DFT results

YGa2 (space group P6/mmm, no. 191), uniaxially strained by +1.5% along [0001]; r2SCAN meta-GGA (remark: without LO-TO splitting); highest-frequency Γ mode without LO–TO splitting 279 cm-1
antiperovskite Ca3NBi; DFT (PBE) (remark: without LO-TO splitting); highest-frequency Γ mode without LO–TO splitting 286 cm-1
HfSnS2Se2 (space group C2); DFT (PBEsol) (remark: without LO-TO splitting); highest-frequency Γ mode without LO–TO splitting 357 cm-1
PtAl4 (space group Ccce); MACE-MPA-0 (machine-learned potential) (remark: without LO-TO splitting); highest-frequency Γ mode without LO–TO splitting 330 cm-1